{"formula": "4H-silicon carbide", "case": "gallium dopant on a carbon site, 4H phase, 1×10²⁰ defects/cm³ on C h sites, +1 charge state, spin moment 2 μ_B each, excluding scattering by free carriers, isotropic average", "xc": "HSE06 (partly with r²SCAN force constants) + T-matrix and Boltzmann transport", "remark": "the same calculation in r2SCAN missed its lab check on dopants that give free carriers; the defect's scattering is probably a little low; leaves out scattering by the defect's spin or reorientation; from a small supercell, whose images affect the defect strongly", "LTC at 300 K with a 20 nm boundary MFP [W m-1 K-1]": 22.5, "LTC at 300 K with a 100 nm boundary MFP [W m-1 K-1]": 42.5, "LTC at 300 K with a 1000 nm boundary MFP [W m-1 K-1]": 66.5}
{"formula": "indium gallium zinc oxide", "sg": "R3m", "case": "zirconium dopant on a zinc site, ordered structure, charge state +2, phonon-carrier scattering neglected, directionally averaged", "xc": "HSE06 (partly with r²SCAN force constants) + T-matrix and Boltzmann transport", "remark": "the same calculation in r2SCAN missed its lab check on dopants that give free carriers; the defect's scattering is probably a little low; the real, disordered material conducts heat much less well", "κ_ph (T = 300 K, n_def = 1 × 10¹⁷ cm⁻³) [W m-1 K-1]": 25.4, "lattice thermal conductivity at 300 K for a defect concentration of 1 × 10¹⁸ cm⁻³ [W m-1 K-1]": 25.4, "lattice thermal conductivity κ_l (300 K, 1e19 defects/cm³) [W m-1 K-1]": 25.0, "κ_ph (T = 300 K, N_def = 1 × 10²⁰ cm⁻³) [W m-1 K-1]": 22.3, "κ_L at 300 K with 1 × 10²¹ defects/cm³ [W m-1 K-1]": 14.3}
{"formula": "2H-aluminum nitride", "case": "selenium dopant on a nitrogen site, charge state +1, free-carrier scattering neglected, directionally averaged", "xc": "PBEsol (partly with r²SCAN force constants) + T-matrix and Boltzmann transport", "remark": "the same calculation in r2SCAN missed its lab check on dopants that give free carriers; the defect's scattering is probably a little low", "κ_ph (T = 300 K, n_def = 1 × 10¹⁷ cm⁻³) [W m-1 K-1]": 311, "lattice thermal conductivity at 300 K for a defect concentration of 1 × 10¹⁸ cm⁻³ [W m-1 K-1]": 299, "lattice thermal conductivity κ_l (300 K, 1e19 defects/cm³) [W m-1 K-1]": 240, "κ_ph (T = 300 K, N_def = 1 × 10²⁰ cm⁻³) [W m-1 K-1]": 118, "κ_L at 300 K with 1 × 10²¹ defects/cm³ [W m-1 K-1]": 37.8}
{"formula": "cubic boron arsenide", "sg": "F-43m", "case": "phosphorus interstitial, N_defect = 1e20 cm^-3, charge state -1, free-carrier scattering omitted", "xc": "r²SCAN + T-matrix and Boltzmann transport", "remark": "this method missed its lab check on dopants that give free carriers", "LTC at 300 K with a 20 nm boundary MFP [W m-1 K-1]": 16.4, "LTC at 300 K with a 100 nm boundary MFP [W m-1 K-1]": 37.5, "LTC at 300 K with a 1000 nm boundary MFP [W m-1 K-1]": 66.9}